According to r²SCAN, a neutral Cu vacancy (VCu) in AgCu₆ (R3̄) (28 atoms per supercell) has a mean outward displacement of first-shell atoms from the defect site of -0.014 angstrom and a maximum displacement of a host atom from its unrelaxed position of 0.157 angstrom. According to r²SCAN, a neutral Tl antisite on the Ba site (TlBa) in Ba₂TlPCl₂ (P6̄m2) (24 atoms per supercell) has a mean outward displacement of first-shell atoms from the defect site of 0.202 angstrom and a maximum displacement of a host atom from its unrelaxed position of 1.649 angstrom. According to r²SCAN, a neutral Ta vacancy (6-fold site) in Ta3InB2 (P63/mmc) (36-atom cell) has a mean outward displacement of first-shell atoms from the defect site of -0.008 angstrom and a maximum displacement of a host atom from its unrelaxed position of 0.084 angstrom. According to r²SCAN+rVV10, a neutral Cl vacancy (VCl) in Mn₂SCl₂ (C2/m) (30 atoms per supercell) has a mean outward displacement of first-shell atoms from the defect site of 0.239 angstrom and a maximum displacement of a host atom from its unrelaxed position of 0.247 angstrom. At the r²SCAN level, a neutral Ge vacancy (VGe) (next to 1 Ni and 6 Pt) in RuPt₄NiGe₄ (Amm2) (30 atoms per supercell) shows a mean outward displacement of first-shell atoms from the defect site of -0.059 angstrom and a maximum displacement of a host atom from its unrelaxed position of 0.136 angstrom. According to GGA-PBEsol, a neutral Co-on-Cu antisite (site 2 of 2) in Co5Cu3 (Fmm2) (32-atom cell) has a mean outward displacement of first-shell atoms from the defect site of -0.013 angstrom and a maximum displacement of a host atom from its unrelaxed position of 0.025 angstrom. According to r²SCAN, a neutral C vacancy (site 1 of 4) in Hf6TiC7 (R-3m) (42-atom cell) has a mean outward displacement of first-shell atoms from the defect site of 0.139 angstrom and a maximum displacement of a host atom from its unrelaxed position of 0.180 angstrom. According to r²SCAN, a neutral C vacancy (next to 3 Hf and 3 V) in Hf5VC2N4 (P3m1) (48-atom cell) (remark: doubtful) has a mean outward displacement of first-shell atoms from the defect site of 0.115 angstrom and a maximum displacement of a host atom from its unrelaxed position of 0.186 angstrom. According to HSE, a neutral Ga-on-Al antisite (site 1 of 3) in GaAlO3 (Cm) (30-atom cell) has a mean outward displacement of first-shell atoms from the defect site of 0.052 angstrom and a maximum displacement of a host atom from its unrelaxed position of 0.059 angstrom. According to GGA-PBEsol, a neutral Mn vacancy (VMn) in Mn₂FeGa (P4/mmm) (32 atoms per supercell) has a mean outward displacement of first-shell atoms from the defect site of -0.029 angstrom and a maximum displacement of a host atom from its unrelaxed position of 0.135 angstrom. At the r²SCAN level, a neutral In antisite on the Ga site (InGa) (next to 4 N) in In₃Ga₃N₄As₂ (Cm) (36 atoms per supercell) shows a mean outward displacement of first-shell atoms from the defect site of 0.167 angstrom and a maximum displacement of a host atom from its unrelaxed position of 0.187 angstrom. At the r²SCAN level, a neutral P vacancy (VP) (site 2 of 6) in ordered GaP₀.₇₅As₀.₂₅ (Pm) (32 atoms per supercell) shows a mean outward displacement of first-shell atoms from the defect site of -0.115 angstrom and a maximum displacement of a host atom from its unrelaxed position of 0.448 angstrom.